Computed values

Task: estimate the LAK on r²SCAN geometries result for an O atom (bonded to 2 In and 2 Zn at 1.96 to 2.28 Å) in amorphous 5:1:3 indium-gallium-zinc oxide (defect-free, quenched sample 3) (remark: such values missed their lab check; a learned potential made the glass; the sign means little, as η is near 1).
Answer: C_Q(¹⁷O) 1.65 MHz

Task: estimate the RPBE on rescaled r²SCAN geometries result for an unsupported (111) film with a thickness of 3 nm, made of molybdenum [Im-3m] (33 atomic layers) (remark: this method missed its lab check on elements' work functions).
Answer: work function 3.85 eV

Task: estimate the PBEsol ΔSCF on HSE06 geometries result for a Si atom (bonded to 5 O at 1.65 to 1.74 Å; bonded to the added O; 1.9 Å into the amorphous SiO2 from the interface at the C face (000-1) of 4H-SiC) at interstitial O (charge -2; 0.6 Å into the amorphous SiO2 from the interface at the C face (000-1) of 4H-SiC) in a stack of nitrided SiO2 on the 4H-SiC{0001} faces (remark: atoms' shifts narrowly missed their lab check; one small model of the interface; a lower structure may be missing; the frozen core made Si's shifts 12% too large in test molecules; includes this model's interface dipole).
Answer: Si 2p CLS vs. the mean BE inside defect-free 4H-SiC 0.38 eV, ΔE_init(Si 2p) relative to the mean binding energy inside defect-free 4H-SiC -0.72 eV and core-hole screening component of the silicon 2p XPS shift from the mean peak position inside the 4H-SiC without the defect 1.10 eV

Task: estimate the LAK on r²SCAN geometries result for an O atom (bonded to 2 In and 1 Ga; 2.94 Å from the defect) at an O vacancy holding two H (charge +2; as one H on metal and a hydroxyl; the missing O was bonded to 1 In, 1 Ga and 1 Zn; nearest metals Ga at 1.8 Å, In at 2.1 Å, Zn at 2.6 Å, Ga at 3.1 Å and Zn at 3.8 Å) in amorphous InGaZnO4 of low density (4.75 g/cm³) (remark: such values missed their lab check; a learned potential made the glass).
Answer: C_Q(¹⁷O) 4.97 MHz

Task: estimate the rev-vdW-DF2//r²SCAN+rVV10 result for the reaction Mo(MeCp)(CO)2(NO) → O* + C8H7MoNO2* (Mo(MeCp)(CO)2(NO) = dicarbonyl(methylcyclopentadienyl)(nitrosyl)molybdenum) on clean TiN(100) surface (1.16 nm² cell) (remark: not checked against measurements).
Answer: reaction energy before product desorption, relative to the separated reactants, with the surface annealed -3.53 eV

Task: estimate the LAK on r²SCAN geometries result for a Zn atom (bonded to 4 O; 2.75 Å from the defect) at interstitial H (charge +1; as a hydroxyl; nearest metals Ga at 2.4 Å, Ga at 2.5 Å, Ga at 2.5 Å, Zn at 2.6 Å and Zn at 2.7 Å) in amorphous Ga-Zn-O with Ga:Zn = 1:1 (remark: such values missed their lab check; a learned potential made the glass).
Answer: C_Q(⁶⁷Zn) -11.0 MHz

Q: What does PBE0-D3(BJ) give for gaseous ZnH(OEt)?
A: The μ is 1.18 D, the HOMO eigenvalue is -7.25 eV, the computed HOMO-LUMO energy gap is 6.89 eV, the zero-point correction is 199.9 kJ/mol, the entropy at 298 K and standard pressure is 330 J/(mol K) and the harmonic vibrational frequency of the most intense IR band is 1185 cm⁻¹.

Q: What does GGA-PBEsol give for (Y + Ta)-doped rutile TiO2 (16-f.u. cell, Ti sites substituted with 1 Y and 1 Ta) (lowest arrangement found, stress-free, space group Cm) (remark: not checked against measurements; the rutile cell can't hold a distortion that may lower it)?
A: The lowest zone-center optical phonon frequency of the 48-atom cell without LO-TO splitting is 39 cm⁻¹ and the frequency of the hardest optical Γ mode in the 48-atom cell with no LO-TO correction is 820 cm⁻¹.

Task: estimate the r²SCAN result for V_O near the a-HfO2/a-InGa3Zn2O8 interface (0.7 Å into the amorphous InGa3Zn2O8 from interface 2, at a site bonded to 1 Ga + 1 Hf + 1 Zn) (remark: one site in one model; one charge is only metastable; the glass itself may hold the carrier; the same calculation in HSE06 missed its lab check).
Answer: thermodynamic charge-state transition energy (+1/0) measured from the valence band top of amorphous InGa3Zn2O8 1.77 eV

Task: estimate the r²SCAN-D4//ωB97X-D3(BJ) result for the gas-phase EI fragmentation pathway GeF2(OH)2 + e⁻ → GeF(OH)2 + F⁺ + 2e⁻ (remark: not checked against measurements).
Answer: reaction threshold energy from thermochemistry at 0 K 22.80 eV

Task: estimate the PBEsol ΔSCF on r²SCAN geometries result for the Ga_Al–V_O center in α-aluminium oxide [R-3c] (charge +2, atom: Ga with 5 O at 1.82 to 2.06 Å, part of the defect) (remark: such values missed their lab check, which had only other elements).
Answer: Ga 2p binding energy minus that of gallium substituting for aluminum in charge state 0 1.20 eV

Task: estimate the RPBE//rev-vdW-DF2 result for the reaction H2* + Br* → HBr* + H* on Al-terminated γ-TiAl(110) (remark: not checked against measurements).
Answer: energy change of the surface reaction, each species adsorbed on its own 0.72 eV

Q: What does rev-vdW-DF2 give for (CN)_S in free-standing monolayer 2H-WS2?
A: The equilibrium charge state at midgap is 0.00 e.

Q: What does r²SCAN ΔSCF give for a Zn atom (neighbours O at 1.98, 2.07, 2.08 and 2.15 Å; H at 1.75 Å; nearest metal In at 2.97 Å; 1.75 Å from the defect) at an O vacancy holding two H (charge 0; as two H on metals; the missing O was bonded to 2 In and 1 Ga; nearest metals Ga at 1.8 Å, In at 2.1 Å, Zn at 3.0 Å, In at 3.2 Å and Zn at 3.4 Å) in amorphous 5:1:6 indium-gallium-zinc oxide (remark: not checked against measurements; a learned potential made the glass; includes a lasting rearrangement of the glass)?
A: The EB(Zn 2p) − ⟨EB(Zn 2p, defect-free film)⟩ is -0.04 eV.

Q: What does rev-vdW-DF2//r²SCAN+rVV10 give for a neutral N atom on Si's site in Cl-covered Si(001)-2×1 (2.36 nm² cell) (remark: r2SCAN+rVV10 missed its lab check)?
A: The segregation energy from the ninth atomic layer to the top atomic layer, with that site's Cl gone to the gas as ½ Cl2 (negative if favourable) is 0.16 eV.

Task: estimate the r²SCAN result for wurtzite GaN with Zn on 16.7% of the cation sites and Si on 16.7% of the cation sites ((0001) film at -2% biaxial strain, one quasi-random Ga32Zn8Si8N48 cell, single domain) (remark: the same calculation in r2SCAN+rVV10 missed its lab check).
Answer: out-of-plane d33,f of a substrate-clamped film 1.02 pm/V

Task: estimate the HSE result for polar orthorhombic (Pca21) Hf0.5Zr0.5O2 with Ga on 18.8% of the cation sites and compensating vacancies on 4.69% of the O sites (stress-free, one quasi-random Hf13Zr13Ga6O61 cell, single domain, axis 1 the long one and 3 along the polarization as counted from fluorite) (remark: not checked against measurements).
Answer: piezoelectric modulus d33 -4.1 pm/V, piezoelectric modulus d31 -4.6 pm/V, piezoelectric modulus d32 -0.8 pm/V, piezoelectric modulus d15 -5.5 pm/V, piezoelectric modulus d24 4.4 pm/V and effective d33,f of a film clamped by its substrate, along c -5.25 pm/V

Task: estimate the LDA on r²SCAN+rVV10 geometries result for a shorted PbTiO3 FeCAP (P4mm phase, (001) orientation) with RuO2-terminated SrRuO3(001) on both sides (17 cation planes thick, ending in PbO, cubic perovskite SrRuO3 strained to fit the film, abrupt single-domain model, with Sr in place of all the outermost cations at its top interface, polarized toward the top interface) (remark: the same calculation in HSE06 missed its lab check; carriers spilled into the film in r2SCAN+rVV10, so barriers and fields reflect a pinned band edge, not the interface).
Answer: conduction-band offset from the electrode Fermi level (P away from the interface) 0.84 eV, n-type Schottky barrier with polarisation pointing towards the interface -0.32 eV, p-type SBH (polarization away from the interface) 0.70 eV and p-type SBH (polarization into the interface) 1.87 eV

Q: What does r²SCAN-D4//ωB97X-D3(BJ) give for CF3CO → CF2CO + F (gas phase) (parent molecule: trifluoroacetyl radical) (remark: not checked against measurements)?
A: The 0 K bond dissociation energy is 3.93 eV.

Q: What does scalar-relativistic Hartree-Fock give for a pair of neutral N and Y atoms in vacuum (lowest electronic state found, head-on collision, by centre-of-mass energy) (remark: not checked against measurements)?
A: The distance of closest approach r0 at E = 3000 eV is 0.2663 Å.

Q: What does r²SCAN+rVV10 give for the band of the antisymmetric Ge-H stretch of GeH3 bonded to Ge (4 modes per cell) at the reacting site after the step Ge2H6(g) → GeH3* + GeH3* (at neighbouring atoms of two dimers in one row (bare Ge and bare Ge)) on Si(001)-2×1 with all other surface sites capped by H (2.4 nm² cell) (remark: the product may have lower forms)?
A: The harmonic vibrational frequency of the band's lowest mode is 2134 cm⁻¹, the harmonic frequency ω of the band's highest-frequency mode is 2150 cm⁻¹, the harmonic wavenumber for polarization perpendicular to the surface is 2149 cm⁻¹ and the harmonic wavenumber for an electric field parallel to the surface is 2140 cm⁻¹.

Task: estimate the transition-state theory on r²SCAN+rVV10 result for one Cl2 molecule in organosilicate glass (SiCOH) with two methyl groups to three Si (modelled as Si27C18O45H54) (remark: not checked against measurements; the glass is a bond-switching model; for the intact gas, which may also react with the glass; uncertain by an order of magnitude or more; a real film may be far more permeable; in some cells a lower path may be missing, or the top is approximate, as no saddle converged, or what the saddle joins is unconfirmed).
Answer: log10 permeability in mol/(m s Pa) at 200 °C (dilute-gas limit, median of 5 cells) -19.5 and log10 permeability in mol/(m s Pa) at 400 °C (dilute-gas limit, median of 5 cells) -18.2

Q: What does GGA-PBEsol give for interstitial C at the coincidence interface of B20 CoSi(001) with Ru(0001) (one solute atom per 0.96 nm², matched at 5:15 surface cells, rotated by 11.6°, Ru strained by 2.5% and -1.4%) (remark: the same calculation in r2SCAN missed its lab check; an idealized interface, with no sites tried inside the Ru; the interface was relaxed in a higher electronic state; the conductor would break within itself first)?
A: The Δ(2γ_int) per solute atom in the Rice-Wang model, solute on the CoSi fracture surface (negative = embrittling) is 0.87 eV.

Task: estimate the RPBE + transition-state theory with r²SCAN vibrations result for an Cu vacancy in the (331) surface of fcc Cu (ideal cut) (remark: the same calculation in r2SCAN missed its lab check on pure metals' adatoms).
Answer: log10 of the defect diffusivity perpendicular to [-110] in cm²/s at 300 °C -9.3, base-10 logarithm of the surface mass-transport diffusivity δD (cm³/s) perpendicular to [-110] at 100 °C -25.7, base-10 logarithm of the surface mass-transport diffusivity δD (cm³/s) perpendicular to [-110] at 300 °C -19.3 and base-10 logarithm of the surface mass-transport diffusivity δD (cm³/s) perpendicular to [-110] at 400 °C -17.6

Task: estimate the LAK + Boltzmann transport with a constant relaxation time result for Li2La2Si3 [Cmcm] (r2SCAN structure, axes a < c < b) (remark: the same calculation in r2SCAN missed its lab check on Hall coefficients for a constant mean free path; the mean Hall coefficient's sign depends on the scattering that is assumed; so anisotropic that a polycrystal's value can lie far from the mean).
Answer: initial slope dρ_H/dB of the ordinary Hall resistivity for B ∥ a at 295 K (negative if electron-like) -18.4 ×10⁻¹⁰ m³/C, ordinary Hall effect (OHE) coefficient in a weak b-axis magnetic field at 295 K (negative for electrons) 35.6 ×10⁻¹⁰ m³/C, ordinary Hall coefficient R0 in the low-field limit (T = 295 K, H ∥ c, negative for electrons) 16.6 ×10⁻¹⁰ m³/C and directional mean of the ordinary Hall coefficient for ωcτ ≪ 1 at 295 K (RH < 0 for electrons) 11.3 ×10⁻¹⁰ m³/C

Q: What does a collision-limit estimate on ωB97M(2)//PBE0-D3(BJ) give for the gas-phase reaction BiCl2(NHMe) → BiCl2 + NHMe (remark: not checked against measurements)?
A: The common logarithm of an upper bound on the high-pressure-limit rate constant in s⁻¹ at 200 °C is -5.1, the common logarithm of an upper bound on the high-pressure-limit rate constant in s⁻¹ at 300 °C is -1.0 and the common logarithm of an upper bound on the high-pressure-limit rate constant in s⁻¹ at 400 °C is 2.0.

Task: estimate the optB88-vdW//rev-vdW-DF2 result for the reaction H2* → 2 H* on Ni-terminated δ-Ni2Si(100) (axes b < a < c) (remark: not checked against measurements).
Answer: energy change of the surface reaction, each species adsorbed on its own 0.09 eV

Task: estimate the ωB97M-V//PBE0-D3(BJ) result for the gas-phase reaction ZrCl4(NH3) → ZrCl4 + NH3 (remark: not checked against measurements).
Answer: BDE_298 93.8 kJ/mol, G(products) − G(reactants) at 298 K and 1 bar 54 kJ/mol, G(products) − G(reactants) at 500 K and 1 bar 27 kJ/mol and G(products) − G(reactants) at 700 K and 1 bar 1 kJ/mol

Task: estimate the HISS result for oxygen vacancy (V_O) in amorphous indium gallium zinc oxide with In:Ga:Zn = 4:1:1 (mean over samples) (remark: a learned potential made the glass; not checked against measurements).
Answer: Em (long-range, from the deepest site), q = +2 1.64 eV

Q: What does LAK on r²SCAN geometries give for an O atom (neighbours Ga at 1.83 Å (which has 4 O), Ga at 1.89 Å (3 O), Ga at 1.94 Å (5 O); 2.97 Å from the defect) at an O vacancy (charge +1; the missing O was bonded to 3 Ga; nearest metals Ga at 1.8 Å, Ga at 1.9 Å, Ga at 2.5 Å, Zn at 3.1 Å and Ga at 3.4 Å) in amorphous Ga-Zn-O with Ga:Zn = 5:1 (remark: a learned potential made the glass; this form is never the stable one in HSE06)?
A: The local s spin magnetization inside the PAW sphere is 0.008 electrons and the p-projected spin density integrated over the atomic PAW sphere is 0.052 electrons.

Q: What does r²SCAN+rVV10 give for a wurtzite-phase Al0.67Sc0.33N(0001) layer between two copper (111) contacts held at the same potential (8 cation planes thick, ordered alloy with zigzag chains of the rarer cation, fcc Cu strained to fit the film, abrupt single-domain model, at the interface that the polarization points away from) (remark: not checked against measurements)?
A: The surface density of contacts between the film's N and the electrode's Cu is 14.5 per nm², the shortest contact distance between film N and electrode Cu atoms is 1.95 Å, the mean contact distance between the film's nitrogen and the electrode's copper atoms is 2.15 Å, the surface density of contacts between the film's Al and the electrode's Cu is 15.7 per nm², the shortest contact distance between film Al and electrode Cu atoms is 2.66 Å and the mean contact distance between the film's aluminum and the electrode's copper atoms is 2.84 Å.

Task: estimate the r²SCAN result for a V_O + SH complex near the a-Al2O3/a-InGaZnO4 interface (0.6 Å into the amorphous Al2O3 from interface 1) (remark: one site in one model; a lower structure may be missing; the passivant doesn't stay bonded at the defect; includes a wider rearrangement of the stack; not checked against measurements).
Answer: binding energy relative to an isolated SH radical (positive if bound) with the Fermi level at the conduction band minimum of amorphous InGaZnO4 0.87 eV